Simulation summary

Within DFT-PBE, the (110) surface of Fe2Co (space group Cmme) (4.6 Å film) is found to have a mean distance to the nearest neighbour of 2.409 Å, a distance between the film's outermost nuclei of 3.450 Å and a shortest distance between two atoms of 2.392 Å.
The (110) surface of TiIn (space group P4/mmm) (6.3 Å film) was studied in DFT-PBEsol, where its mean distance to the nearest neighbour equals 2.903 Å, its distance between the film's outermost nuclei equals 4.481 Å and its shortest distance between two atoms equals 2.865 Å.